First-principles data

Calculations on titanium on the silicon site adjacent to boron on the silicon site in β-Si3N4 (most stable geometry for each charge state) with DD-r2SCAN (remark: the supercell may bias an open shell's anisotropy; not checked against measurements) yield a minimum principal component of the elastic dipole tensor for q = 0 (positive = expansive) of -3.3 eV, a P2 (q = 0), elastic dipole tensor eigenvalue with P1 ≤ P2 ≤ P3 (positive for expansion) of -2.4 eV and an elastic dipole tensor, max. principal value (q = 0, > 0 for expansion) of 5.1 eV.